Simulation summary

r2SCAN+rVV10 predicts that EtOH adsorbed on Si(111), with one CH3 on each top Si atom (coverage 0.87 per nm², intact) has a surface preparation energy (distortion to the adsorption geometry) of 0.00 eV, a molecular deformation energy on adsorption of 0.00 eV, an E_int between the deformed adsorbate and surface of -0.24 eV and a non-local dispersion part of the adsorption energy of -0.14 eV.
r2SCAN+rVV10 gives NH2 adsorbed on amorphous Si3N4 with 4.3 NH2 and 4.3 NH per nm² (coverage 0.86 per nm², intact) (remark: one small patch, and a learned potential made the glass; the surface is metastable, as it has a lower form; a bond of the surface opens) a surface preparation energy (distortion to the adsorption geometry) of 3.67 eV, a molecular deformation energy on adsorption of 0.01 eV, an E_int between the deformed adsorbate and surface of -5.48 eV, a non-local dispersion part of the adsorption energy of -0.15 eV, a change in zero-point vibrational energy on adsorption of 0.21 eV and a largest harmonic wavenumber of the adsorbed species of 3532 1/cm.
r2SCAN+rVV10 predicts that SiHCl3 adsorbed on hydroxylated wurtzite ZnO(10-10), with 3.0 terminal OH, 3.0 bridging OH and 3.0 H2O per nm² (coverage 0.75 per nm², intact) (remark: at best metastable, as a reacted form is lower in r2SCAN+rVV10; a bond of the surface opens) has a surface preparation energy (distortion to the adsorption geometry) of 2.59 eV, a molecular deformation energy on adsorption of 3.53 eV, an E_int between the deformed adsorbate and surface of -7.25 eV, a non-local dispersion part of the adsorption energy of -0.52 eV, a change in zero-point vibrational energy on adsorption of 0.05 eV and a largest harmonic wavenumber of the adsorbed species of 2117 1/cm.
r2SCAN+rVV10 predicts that atomic H adsorbed on hydroxylated bixbyite Y2O3(111), with 3.1 bridging OH per nm² (coverage 0.52 per nm²) has a surface preparation energy (distortion to the adsorption geometry) of 1.12 eV, an E_int between the deformed adsorbate and surface of -2.64 eV, a non-local dispersion part of the adsorption energy of -0.09 eV, a change in zero-point vibrational energy on adsorption of 0.29 eV and a largest harmonic wavenumber of the adsorbed species of 3652 1/cm.
r2SCAN+rVV10 gives OH adsorbed on amorphous SiO2 with 2.1 OSiMe3 and 2.1 OH per nm² (coverage 0.69 per nm², intact) (remark: distant slab atoms move, so it may depend on the cell's size; one small patch, and a learned potential made the glass; the surface is metastable, as it has a lower form) a surface preparation energy (distortion to the adsorption geometry) of 3.87 eV, a molecular deformation energy on adsorption of 0.00 eV, an E_int between the deformed adsorbate and surface of -4.34 eV, a non-local dispersion part of the adsorption energy of -0.12 eV, a change in zero-point vibrational energy on adsorption of 0.17 eV and a largest harmonic wavenumber of the adsorbed species of 3842 1/cm.
r2SCAN+rVV10 predicts that atomic H adsorbed on fluorinated hexagonal La2O3(0001), with 15.0 F per nm² (coverage 0.83 per nm²) (remark: one of several forms of this termination; the surface is metastable, as it has a lower form) has a surface preparation energy (distortion to the adsorption geometry) of 1.46 eV, an E_int between the deformed adsorbate and surface of -2.24 eV, a non-local dispersion part of the adsorption energy of -0.04 eV, a change in zero-point vibrational energy on adsorption of 0.32 eV and a largest harmonic wavenumber of the adsorbed species of 3087 1/cm.
r2SCAN+rVV10 gives MeNH2 adsorbed on TiN(111), with a full layer of NH in the places of the next N (coverage 1.08 per nm², intact) (remark: an idealized termination) a surface preparation energy (distortion to the adsorption geometry) of 0.03 eV, a molecular deformation energy on adsorption of 0.00 eV, an E_int between the deformed adsorbate and surface of -0.36 eV and a non-local dispersion part of the adsorption energy of -0.18 eV.
r2SCAN+rVV10 predicts that Hf(NEtMe)4 adsorbed on hydroxylated monoclinic HfO2(-111), with 2.3 terminal OH and 2.3 bridging OH per nm² (coverage 0.76 per nm², intact) has a surface preparation energy (distortion to the adsorption geometry) of 1.60 eV, a molecular deformation energy on adsorption of 3.64 eV, an E_int between the deformed adsorbate and surface of -7.71 eV and a non-local dispersion part of the adsorption energy of -1.37 eV.
r2SCAN+rVV10 gives HfCl4 adsorbed on 4H-SiC(0001), with one H on each top Si atom (coverage 1.02 per nm², intact) a surface preparation energy (distortion to the adsorption geometry) of 0.00 eV, a molecular deformation energy on adsorption of 0.00 eV, an E_int between the deformed adsorbate and surface of -0.32 eV, a non-local dispersion part of the adsorption energy of -0.27 eV, a change in zero-point vibrational energy on adsorption of 0.01 eV and a largest harmonic wavenumber of the adsorbed species of 399 1/cm.
r2SCAN+rVV10 predicts that BF3 on the bare Ta-terminated θ-TaN(0001) surface (coverage 1.12 per nm², intact) (remark: the surface is metastable, as it has a lower form) has a surface preparation energy (distortion to the adsorption geometry) of 0.12 eV, a molecular deformation energy on adsorption of 1.97 eV, an E_int between the deformed adsorbate and surface of -3.67 eV, a non-local dispersion part of the adsorption energy of -0.29 eV, a change in zero-point vibrational energy on adsorption of -0.01 eV and a largest harmonic wavenumber of the adsorbed species of 985 1/cm.
r2SCAN+rVV10 gives atomic S adsorbed on Si0.5Ge0.5(100)-(2×1), with one H on each dimer atom (coverage 0.82 per nm²) (remark: one random arrangement of the alloy; a bond of the surface opens) a surface preparation energy (distortion to the adsorption geometry) of 1.64 eV, an E_int between the deformed adsorbate and surface of -5.94 eV, a non-local dispersion part of the adsorption energy of -0.13 eV, a change in zero-point vibrational energy on adsorption of 0.05 eV and a largest harmonic wavenumber of the adsorbed species of 506 1/cm.
r2SCAN+rVV10 predicts that HBr adsorbed on hydroxylated bixbyite In2O3(111), with 3.4 bridging OH per nm² (coverage 0.56 per nm², intact) (remark: at best metastable, as a reacted form is lower in r2SCAN+rVV10) has a surface preparation energy (distortion to the adsorption geometry) of 0.01 eV, a molecular deformation energy on adsorption of 0.00 eV, an E_int between the deformed adsorbate and surface of -0.38 eV, a non-local dispersion part of the adsorption energy of -0.13 eV, a change in zero-point vibrational energy on adsorption of 0.04 eV and a largest harmonic wavenumber of the adsorbed species of 2534 1/cm.
r2SCAN+rVV10 gives SiH4 adsorbed on fluorinated α-Al2O3(1-102), with 8.2 terminal F and 8.2 bridging F per nm² (coverage 0.82 per nm², intact) (remark: the surface is metastable, as it has a lower form) a surface preparation energy (distortion to the adsorption geometry) of 0.01 eV, a molecular deformation energy on adsorption of 0.00 eV, an E_int between the deformed adsorbate and surface of -0.23 eV, a non-local dispersion part of the adsorption energy of -0.14 eV, a change in zero-point vibrational energy on adsorption of 0.05 eV and a largest harmonic wavenumber of the adsorbed species of 2252 1/cm.
r2SCAN+rVV10 predicts that HfCl4 on clean GaSb(110) (coverage 0.63 per nm², intact) has a surface preparation energy (distortion to the adsorption geometry) of 0.12 eV, a molecular deformation energy on adsorption of 0.57 eV, an E_int between the deformed adsorbate and surface of -1.68 eV, a non-local dispersion part of the adsorption energy of -0.45 eV, a change in zero-point vibrational energy on adsorption of 0.01 eV and a largest harmonic wavenumber of the adsorbed species of 386 1/cm.
r2SCAN+rVV10 predicts that pyridine adsorbed on Ge(100)-(2×1), with one Cl on each dimer atom (coverage 0.78 per nm², intact) (remark: a bond of the surface opens) has a surface preparation energy (distortion to the adsorption geometry) of 1.98 eV, a molecular deformation energy on adsorption of 0.06 eV, an E_int between the deformed adsorbate and surface of -2.60 eV and a non-local dispersion part of the adsorption energy of -0.46 eV.
r2SCAN+rVV10 gives OH on clean AlN(10-10) (coverage 1.08 per nm², intact) a surface preparation energy (distortion to the adsorption geometry) of 0.99 eV, a molecular deformation energy on adsorption of 0.01 eV, an E_int between the deformed adsorbate and surface of -4.53 eV, a non-local dispersion part of the adsorption energy of -0.07 eV, a change in zero-point vibrational energy on adsorption of 0.13 eV and a largest harmonic wavenumber of the adsorbed species of 3856 1/cm.